Calculated properties

r2SCAN meta-GGA predicts that monoclinic MgAg6Al2 (C2/c) has an E_form of -0.06 eV atom⁻¹.

r2SCAN meta-GGA gives tetragonal La3MgPd2 (P4/mmm) an E_form of -0.53 eV atom⁻¹.

r2SCAN+U predicts that rhombohedral Na2LiPuBr6 (R3) has an E_form of -1.85 eV atom⁻¹.

r2SCAN+rVV10 predicts that Cs2Rb2KSb2As2 (C2/m) has an E_form of -0.59 eV atom⁻¹.

r2SCAN meta-GGA predicts that Y3Ag3Au2 (P-62m) has an E_form of -0.57 eV atom⁻¹.

r2SCAN+rVV10 predicts that orthorhombic Hg2InCl (Cmcm) has an E_form of -0.48 eV atom⁻¹.

r2SCAN meta-GGA predicts that monoclinic AuRu2O3F6 (Cm) has an E_form of -1.38 eV atom⁻¹.

r2SCAN meta-GGA predicts that orthorhombic YMg7Ag5 (Imm2) has an E_form of -0.17 eV atom⁻¹.

r2SCAN+U gives tetragonal BaV4F12 (I4/mmm) an E_form of -3.30 eV atom⁻¹.

r2SCAN+rVV10 gives triclinic C20H14I2N4O2 (P-1) an E_form of 0.07 eV atom⁻¹.

r2SCAN meta-GGA gives LaAc(BO3)2 (C2/c) an E_form of -3.32 eV atom⁻¹.

r2SCAN+rVV10 gives cubic Tl2PdCl6 (Fm-3m) an E_form of -0.98 eV atom⁻¹.

r2SCAN+rVV10 predicts that monoclinic LiEuGdSe3 (C2/m) has an E_form of -2.05 eV atom⁻¹.

r2SCAN+rVV10 gives RbAuSe (Cmcm) an E_form of -0.82 eV atom⁻¹.

r2SCAN meta-GGA predicts that orthorhombic Y4SiCBi (Cmcm) has an E_form of -0.73 eV atom⁻¹.

r2SCAN meta-GGA gives tetragonal NbPd12Ga3 (P4/mmm) an E_form of -0.48 eV atom⁻¹.

r2SCAN meta-GGA gives cubic TiPdPtIn (F-43m) an E_form of -0.72 eV atom⁻¹.

r2SCAN meta-GGA gives hexagonal MgMn6Sn6 (P6/mmm) an E_form of -0.05 eV atom⁻¹.

r2SCAN+rVV10 gives Cs3Sc2NpTe6 (C2/m) an E_form of -1.46 eV atom⁻¹.

r2SCAN meta-GGA predicts that monoclinic Sc6BiAs2Se3 (C2/m) has an E_form of -1.59 eV atom⁻¹.

r2SCAN meta-GGA predicts that NbV3Cr4 (P4/mmm) has an E_form of 0.08 eV atom⁻¹.

r2SCAN+rVV10 gives orthorhombic BaCu2ZrSe4 (I222) an E_form of -1.16 eV atom⁻¹.

r2SCAN meta-GGA gives cubic Sc11Rh4 (Fm-3m) an E_form of -0.60 eV atom⁻¹.

r2SCAN meta-GGA predicts that monoclinic K3Cu2InF9 (C2/m) has an E_form of -2.53 eV atom⁻¹.